Simulation summary

* 4H-SiC, (Vac_Si + P_Si) complex, on the hexagonal site of Si and the quasi-cubic site of Si, net spin 2 μB at charge -1 and 1 μB at charge -2: HSE06 (remark: such energies were too low in their lab check) photon energy of vertical emission on electron capture at charge -1, if radiative 0.51 eV, vertical photoionization energy for electron emission from charge state -2 1.16 eV, vertical optical emission energy, defect to valence band, charge -2 before capture 1.98 eV, vertical optical ionization energy, hole to the valence band, initial charge state -1 2.63 eV
* diamond cubic Si [Fd-3m, no. 227], (C_i + Bi_Si) complex, net spin 1 μB at charge 0 and 0 μB at charge -1: DD-r²SCAN (remark: such values missed their lab check) photon energy of vertical emission on electron capture at charge 0, if radiative 0.26 eV, vertical photoionization energy for electron emission from charge state -1 0.45 eV, vertical optical emission energy, defect to valence band, charge -1 before capture 0.70 eV, vertical optical ionization energy, hole to the valence band, initial charge state 0 0.89 eV
* monoclinic HfO2 [P21/c], In on Hf's site next to interstitial H, net spin 1 μB at charge -1 and 0 μB at charge -2, in a metastable form at charge -2: HISS (remark: one charge is never the lowest (negative U); a lower electronic state was found; the pair isn't bound at some charges; the host also self-traps holes; such values missed their lab check) vertical optical emission energy, defect to valence band, charge -2 before capture 5.65 eV
* HfZrO4 [Pc, no. 7], (Vac_O + Si_Hf) complex, on the O site with 2 Hf + 1 Zr neighbours at a mean 2.11 Å, net spin 0 μB at charge +2 and 1 μB at charge +1: HSE06 (remark: one charge is never the lowest (negative U); such energies were too low in their lab check) photon energy of vertical emission on electron capture at charge +2, if radiative 0.24 eV, vertical photoionization energy for electron emission from charge state +1 2.66 eV
* β-Ga2O3 [C2/m, no. 12], (Vac_Ga + F_O) complex, on the Ga site with 4 O neighbours at a mean 1.84 Å and the O site with 3 Ga neighbours at a mean 1.91 Å, net spin 2 μB at charge 0 and 1 μB at charge -1: HSE06 (remark: the host also self-traps holes; such energies were too low in their lab check) vertical optical emission energy, defect to valence band, charge -1 before capture 0.18 eV, vertical optical ionization energy, hole to the valence band, initial charge state 0 2.71 eV